First-principles data

barium copper sulfur fluoride (BaCuSF) (P4/nmm) / LDA / hole mass (harmonic mean over directions): 0.825 m_e
cubic potassium bismuthide (Fm-3m), at 1.5 GPa / LDA (remark: doubtful) / hole mass (harmonic mean over directions): 0.766 m_e
ilmenite-type magnesium metagermanate (R-3) / BLYP / hole mass (harmonic mean over directions): 1.974 m_e
w-boron nitride, at 7.5 GPa / GFN1-xTB (tight binding) / hole mass (harmonic mean over directions): 0.974 m_e
rock-salt calcium selenide (Fm-3m) / AM05 / hole mass (harmonic mean over directions): 0.384 m_e
ScInN2 (R-3m) / LDA / hole mass (harmonic mean over directions): 0.398 m_e / shear modulus (Hill average): 117.2 GPa / Young's modulus (Hill average): 296.7 GPa / elastic constant C11: 413.0 GPa / elastic constant C12: 124.5 GPa
ScAlN2 (P4/mmm), +3.6% uniaxial strain along [110], other dimensions held / mBJ / hole mass (harmonic mean over directions): 0.397 m_e
zinc-blende GaAs (F-43m), +2.25% shear strain between [110] and [001] / mBJ+SOC / hole mass (harmonic mean over directions): 0.173 m_e; vs measured: unstrained GaAs (F-43m): hole mass 0.47 m_e
wurtzite aluminum nitride, -0.5% biaxial strain in the (10-10) plane / PBE+D4 / hole mass (harmonic mean over directions): 0.673 m_e / energy relative to the unstrained cell: 0.695 meV/atom / mean in-plane stress, positive in tension: -2.035 GPa
Zn2STe (R3m), -1% uniaxial strain along [0001] / LDA / hole mass (harmonic mean over directions): 0.198 m_e / energy relative to the unstrained cell: 0.707 meV/atom / uniaxial stress, positive in tension: -0.972 GPa
alpha-boron suboxide, -3% biaxial strain in the (0001) plane / LAK (remark: doubtful) / hole mass (harmonic mean over directions): 0.563 m_e
Pb3CdTe4 (R-3m) / PBEsol (remark: doubtful: the gap is so narrow that the bands may be inverted) / hole mass (harmonic mean over directions): 0.235 m_e
B1 sodium hydride / revTPSS / hole mass (harmonic mean over directions): 1.529 m_e
GaAlP2 (R3m) / r²SCAN / hole mass (harmonic mean over directions): 0.283 m_e
β-silicon carbide, -2% uniaxial strain along [001] / LDA / hole mass (harmonic mean over directions): 0.505 m_e / energy relative to the unstrained cell: 4.106 meV/atom / uniaxial stress, positive in tension: -6.373 GPa; vs measured: unstrained SiC (3C, F-43m): hole mass 0.45 m_e
YGaN2 (P3m1), -3% biaxial strain in the (0001) plane / PBEsol / hole mass (harmonic mean over directions): 1.483 m_e / shear modulus (Hill average): 28.65 GPa / Young's modulus (Hill average): 80.64 GPa / elastic constant C11: 212.6 GPa / elastic constant C12: 98.97 GPa
NaTlO2 (R-3m) / MS2 / hole mass (harmonic mean over directions): 1.108 m_e
cubic indium phosphide (F-43m) / rev-vdW-DF2 / hole mass (harmonic mean over directions): 0.071 m_e; vs measured: hole mass 0.6 m_e (300 K)
NaInSe2 (R-3m) / rSCAN / hole mass (harmonic mean over directions): 0.609 m_e
GeSi3 (P3m1), -1.6% biaxial strain in the (0001) plane / r²SCAN / hole mass (harmonic mean over directions): 0.224 m_e / energy relative to the unstrained cell: 8.042 meV/atom / mean in-plane stress, positive in tension: -3.931 GPa
zinc-blende beryllium sulfide (F-43m), +2.4% uniaxial strain along [111] / r²SCAN / hole mass (harmonic mean over directions): 0.476 m_e / energy relative to the unstrained cell: 4.967 meV/atom / uniaxial stress, positive in tension: 4.575 GPa
rutile SnO2 (P42/mnm), -1.5% biaxial strain in the (001) plane / mBJ / hole mass (harmonic mean over directions): 1.753 m_e
B1 strontium sulfide, +2.4% uniaxial strain along [111], other dimensions held / r²SCAN / hole mass (harmonic mean over directions): 0.576 m_e
InB3N4 (P-43m) / GFN1-xTB (tight binding) / hole mass (harmonic mean over directions): 1.076 m_e / shear modulus (Hill average): 123.5 GPa / Young's modulus (Hill average): 318.0 GPa / elastic constant C11: 382.0 GPa / elastic constant C12: 182.8 GPa
KTaO3 (Pm-3m), at 5 GPa / LAK (remark: doubtful) / hole mass (harmonic mean over directions): 1.476 m_e
rock-salt CaS (Fm-3m), +1.5% biaxial strain in the (001) plane / LDA / hole mass (harmonic mean over directions): 0.459 m_e / energy relative to the unstrained cell: 4.934 meV/atom / mean in-plane stress, positive in tension: 2.348 GPa
2H-tin disulfide / PBE+D3(BJ) / hole mass (harmonic mean over directions): 0.666 m_e / shear modulus (Hill average): 23.23 GPa / Young's modulus (Hill average): 57.27 GPa / elastic constant C11: 126.4 GPa / elastic constant C12: 32.85 GPa
CaZnO2 (I41/amd) / r²SCAN (remark: doubtful) / hole mass (harmonic mean over directions): 1.174 m_e
alpha-boron, -2.4% biaxial strain in the (10-10) plane / r²SCAN / hole mass (harmonic mean over directions): 0.258 m_e; vs measured: unstrained B (β-rhombohedral, R-3m): hole mass 1.8 m_e
scandium chloride (ScCl3) (Pm-3m) / AM05 (remark: doubtful) / hole mass (harmonic mean over directions): 1.633 m_e
zinc oxide (ZnO) (F-43m), -1% biaxial strain in the (001) plane / WC / hole mass (harmonic mean over directions): 0.332 m_e / energy relative to the unstrained cell: 0.763 meV/atom / mean in-plane stress, positive in tension: -1.024 GPa; vs measured: unstrained ZnO (P63mc): hole mass 0.59 m_e (overall value)
TiNiGe (F-43m), on the lattice of TiPtGe / LDA / hole mass (harmonic mean over directions): 0.876 m_e / largest spin moment on one atom: 0.000 μB